LaMgNO in Pca21 | GW (G₀W₀@PBEsol) | calculated band gap: 2.5 eV
Ca2Ni in P-1 | HSE12s+SOC | calculated band gap: 0.0 eV